Computed values

crystal & space group & case & theory & remark & result \\
\hline
Al3AuLa3 & C2/m & - & r2SCAN & - & electronic density of states near the Fermi level (within about 0.4 eV) 0.597 states/eV per atom \\
PdTiMg & P4/nmm & - & HSE06 & - & electronic density of states near the Fermi level (within about 0.4 eV) 0.465 states/eV per atom \\
Al5V4 & I4/mmm & - & r2SCAN & - & a-axis length 8.475 angstrom; unit-cell edge length c 3.565 angstrom; ρ 4.392 g/cc; mean NN distance 2.651 angstrom; shortest interatomic contact 2.614 angstrom \\
Al4CuCo2Ru & P4/mmm & Ni-for-Co substitution (NiCo) (site 1 of 2), 1-in-8 replacement & MACE-MPA-0 (machine-learned potential) & - & ΔE_sub -0.22 eV \\
AlRu6Zr5 & Immm & neutral Zr monovacancy (VZr) (site 1 of 3), 24-atom supercell & r2SCAN & - & average outward movement of the atoms coordinating the defect site 0.025 angstrom; maximum atomic displacement in the host lattice 0.145 angstrom \\
Ga4CoIrSc2(010) & Amm2 & 8.1 Å thin film & r2SCAN & - & electronic density of states near the Fermi level (within about 0.2 eV) 0.656 states/eV per atom \\
Fe6Co2PtNi & P4mm & - & PET-OMat-S (machine-learned potential) & - & C44 108.2 GPa; Poisson's ratio νH in the Hill approximation 0.316 \\
Fe4VTi3Ta4 & P2/m & - & PET-OMat-S (machine-learned potential) & - & transverse elastic wave velocity in the polycrystal 2.664 km/s; θD from elastic constants 362.7 K \\
AlCrSe3 & P2_1/m & freestanding sheet, number of layers: 1 & SevenNet-0 (machine-learned potential) & doubtful: it includes the strain energy of another functional's geometry & formation energy per atom -0.68 eV per atom \\
Ba3Mg2Zn & P4/mmm & - & r2SCAN & - & volume 39.0 A^3/atom \\
Rh4NbHf5(110) & P4/mmm & 9.3 Å thin film & HSE06 & - & work function φ 4.13 eV \\
chalcopyrite AgGaS2 & I-42d & Bi substituting for Ga, 1 in 8 & r2SCAN & - & a-axis length 5.770 angstrom; unit-cell edge length c 10.68 angstrom; mean dopant–neighbour distance over the 4 closest atoms 2.678 angstrom; ΔV_atom/V_atom 3.408 % \\
Co2AlSi2 & P-3m1 & Na substituting for Si, 8.33% Na & HSE06 & - & electronic density of states near the Fermi level (within about 0.4 eV) 0.300 states/eV per atom \\
TiZnO3 & P-1 & neutral Zn monovacancy (VZn), 30-atom supercell & PBEsol & - & total magnetic moment per cell 2 μ_B; largest atomic spin magnetic moment 0.305 μ_B \\
SnInAg & F-43m & - & MACE-MPA-0 (machine-learned potential) & - & volume 25.8 A^3/atom \\
Ti3WC4 & I4/mmm & Re-for-W substitution (ReW), 1-in-4 replacement & r2SCAN+SOC & - & electronic density of states near the Fermi level (within about 0.4 eV) 0.273 states/eV per atom \\